DFT results

formula & system & method & remark & O 1s BE shift (initial state only) vs. mean O BE of the defect-free film [eV] & O 1s binding energy shift in the initial-state approximation, relative to the same atom without the defect [eV] \\
\hline
a-In–Ga–Zn–O with cation ratio In:Ga:Zn = 4:1:1 & O atom (bonded to 4 In; 2.78 Å from the defect) at an O vacancy holding one H (charge +1; as H on metal; the missing O was bonded to 4 In; nearest metals In at 2.1 Å, In at 2.3 Å, In at 2.5 Å, In at 2.6 Å and Ga at 3.3 Å) & r2SCAN & not checked against measurements; a learned potential made the glass; without the cell's charged background, about 0.2 eV higher per unit of positive charge; with the core hole its sign may differ & 0.18 & 0.09 \\
a-GaZnO (Ga:Zn = 2:1) & O atom (bonded to 2 Ga and 1 Zn; 3.43 Å from the defect) at interstitial H (charge +1; as a hydroxyl; nearest metals Ga at 2.4 Å, Zn at 2.4 Å, Ga at 2.6 Å, Ga at 3.1 Å and Ga at 3.3 Å) & r2SCAN & not checked against measurements; a learned potential made the glass; without the cell's charged background, about 0.2 eV higher per unit of positive charge; with the core hole its sign may differ & 0.30 & 0.02 \\
amorphous InGaZnO4 (cooled at 3 K/ps) & O atom (bonded to 1 Ga and 2 Zn; to 1 Ga and 3 Zn without the defect; 2.53 Å from the defect) at an O vacancy (charge +2; the missing O was bonded to 1 Ga and 2 Zn; nearest metals Zn at 2.2 Å, Ga at 2.7 Å, Zn at 2.8 Å, Zn at 3.0 Å and Ga at 3.5 Å) & r2SCAN & not checked against measurements; a learned potential made the glass; includes a lasting rearrangement of the glass; without the cell's charged background, about 0.2 eV higher per unit of positive charge; with the core hole its sign may differ & 0.20 & 0.18 \\
a-InZnO (In:Zn = 2:1) & O atom (bonded to 2 In and 2 Zn; 2.77 Å from the defect) at an O vacancy holding one H (charge +1; as H on metal; the missing O was bonded to 3 In and 1 Zn; nearest metals In at 2.1 Å, In at 2.2 Å, In at 2.5 Å, Zn at 2.7 Å and In at 3.6 Å) & r2SCAN & not checked against measurements; a learned potential made the glass; includes a lasting rearrangement of the glass; without the cell's charged background, about 0.2 eV higher per unit of positive charge; with the core hole its sign may differ & 0.00 & 0.22 \\
a-In–Ga–Zn–O with cation ratio In:Ga:Zn = 3:1:1 & O atom (bonded to 4 In; 3.00 Å from the defect) at an O vacancy (charge +2; the missing O was bonded to 4 In; nearest metals In at 2.2 Å, In at 2.4 Å, In at 2.5 Å, In at 2.8 Å and Zn at 3.3 Å) & r2SCAN & not checked against measurements; a learned potential made the glass; includes a lasting rearrangement of the glass; without the cell's charged background, about 0.2 eV higher per unit of positive charge; with the core hole its sign may differ & -0.04 & -0.07 \\
a-In–Ga–Zn–O with cation ratio In:Ga:Zn = 3:2:1 & O atom (bonded to 1 In and 3 Zn; 2.49 Å from the defect) at interstitial H (charge +1; as a hydroxyl; nearest metals Zn at 2.4 Å, In at 2.5 Å, Zn at 2.5 Å, Ga at 2.6 Å and Zn at 2.7 Å) & r2SCAN & not checked against measurements; a learned potential made the glass; without the cell's charged background, about 0.2 eV higher per unit of positive charge; with the core hole its sign may differ & 0.31 & 0.15 \\
a-In–Ga–Zn–O with cation ratio In:Ga:Zn = 1:4:1 & O atom (bonded to 1 In and 2 Ga; 3.67 Å from the defect) at interstitial H (charge -1; as H on metal; nearest metals Ga at 1.8 Å, In at 1.9 Å, Ga at 2.8 Å, Ga at 3.0 Å and Zn at 3.2 Å) & r2SCAN & not checked against measurements; a learned potential made the glass; usually not the lowest form at this charge; without the cell's charged background, about 0.2 eV higher per unit of positive charge; with the core hole its sign may differ & -0.14 & -0.34 \\
a-In–Ga–Zn–O with cation ratio In:Ga:Zn = 2:1:2 & O atom (bonded to 1 In, 1 Ga and 2 Zn; to 1 In and 2 Zn without the defect; 3.92 Å from the defect) at an O vacancy holding one H (charge -1; as H on metal; the missing O was bonded to 1 Ga and 3 Zn; nearest metals Zn at 1.7 Å, Ga at 2.1 Å, Zn at 2.5 Å, Zn at 2.8 Å and In at 2.8 Å) & r2SCAN & not checked against measurements; a learned potential made the glass; it may ionize in a larger cell; metals trap two of the electrons, and in HSE06 such forms are almost never as stable as charge +1; without the cell's charged background, about 0.2 eV higher per unit of positive charge; with the core hole its sign may differ & -0.48 & 0.01 \\
a-In–Ga–Zn–O with cation ratio In:Ga:Zn = 2:1:1 & O atom (bonded to 2 In, 1 Ga and 1 Zn; 2.54 Å from the defect) at an O vacancy (charge 0; the missing O was bonded to 1 In and 2 Ga; nearest metals In at 1.6 Å, Ga at 1.7 Å, Ga at 2.2 Å, Zn at 3.4 Å and Zn at 3.5 Å) & r2SCAN & not checked against measurements; a learned potential made the glass; with the core hole its sign may differ & 0.17 & 0.09 \\
a-InZnO (In:Zn = 5:1) & O atom (bonded to 3 In; 2.62 Å from the defect) at an O vacancy (charge +2; the missing O was bonded to 4 In; nearest metals In at 2.1 Å, In at 2.4 Å, In at 2.6 Å, In at 3.1 Å and In at 3.1 Å) & r2SCAN & not checked against measurements; a learned potential made the glass; without the cell's charged background, about 0.2 eV higher per unit of positive charge; with the core hole its sign may differ & -0.28 & 0.14 \\
a-InGaO (In:Ga = 1:2) & O atom (neighbours Ga at 1.84 Å (which has 4 O), Ga at 1.90 Å (4 O), Ga at 1.93 Å (4 O); 3.87 Å from the defect) at an O vacancy (charge +2; the missing O was bonded to 2 In and 1 Ga; nearest metals Ga at 2.2 Å, In at 2.5 Å, Ga at 2.5 Å, In at 2.9 Å and In at 3.5 Å) & r2SCAN & not checked against measurements; a learned potential made the glass; without the cell's charged background, about 0.2 eV higher per unit of positive charge; with the core hole its sign may differ & 0.41 & 0.69 \\
a-In–Ga–Zn–O with cation ratio In:Ga:Zn = 1:1:2 & O atom (bonded to 1 In and 3 Zn; 3.13 Å from the defect) at interstitial H (charge -1; as a hydroxyl; nearest metals Zn at 2.5 Å, Zn at 2.6 Å, Zn at 2.6 Å, Zn at 2.6 Å and In at 2.7 Å) & r2SCAN & not checked against measurements; a learned potential made the glass; it may ionize in a larger cell; metals trap two of the electrons, and in HSE06 such forms are almost never as stable as charge +1; includes a lasting rearrangement of the glass; without the cell's charged background, about 0.2 eV higher per unit of positive charge; with the core hole its sign may differ & 0.18 & 0.30 \\
a-GaZnO (Ga:Zn = 5:1) & O atom (bonded to 3 Ga; to 3 Ga and 1 Zn without the defect; 3.09 Å from the defect) at an O vacancy (charge +2; the missing O was bonded to 2 Ga and 1 Zn; nearest metals Zn at 2.2 Å, Ga at 2.4 Å, Ga at 2.9 Å, Zn at 3.3 Å and Ga at 3.3 Å) & r2SCAN & not checked against measurements; a learned potential made the glass; includes a lasting rearrangement of the glass; without the cell's charged background, about 0.2 eV higher per unit of positive charge; with the core hole its sign may differ & 0.32 & -0.15 \\
amorphous Ga-Zn oxide (Ga:Zn = 1:5) & O atom (bonded to 3 Zn; 3.37 Å from the defect) at interstitial H (charge +1; as a hydroxyl; nearest metals Zn at 2.3 Å, Zn at 2.3 Å, Zn at 2.5 Å, Zn at 2.6 Å and Zn at 2.6 Å) & r2SCAN & not checked against measurements; a learned potential made the glass; without the cell's charged background, about 0.2 eV higher per unit of positive charge; with the core hole its sign may differ & -0.17 & 0.31 \\
amorphous In-Ga-Zn oxide (In:Ga:Zn = 1:3:2) & O atom (bonded to 2 In and 1 Ga; 3.00 Å from the defect) at an O vacancy (charge +2; the missing O was bonded to 1 In and 2 Ga; nearest metals Ga at 2.4 Å, In at 2.5 Å, Ga at 2.5 Å, Zn at 2.9 Å and Zn at 3.3 Å) & r2SCAN & not checked against measurements; a learned potential made the glass; without the cell's charged background, about 0.2 eV higher per unit of positive charge; with the core hole its sign may differ & 0.07 & 0.25 \\
amorphous In-Ga-Zn oxide (In:Ga:Zn = 1:2:1) & O atom (bonded to 2 Ga and 1 Zn; 3.87 Å from the defect) at an O vacancy with one H 3.5 Å away (charge -1; as H on metal; the missing O was bonded to 1 In and 2 Ga; the metals nearest to the vacant site are In at 1.5 Å, Ga at 1.7 Å, In at 2.6 Å, Ga at 2.9 Å and Ga at 3.2 Å) & r2SCAN & not checked against measurements; a learned potential made the glass; metals trap two of the electrons, and in HSE06 such forms are almost never as stable as charge +1; without the cell's charged background, about 0.2 eV higher per unit of positive charge; with the core hole its sign may differ & -0.18 & -0.11 \\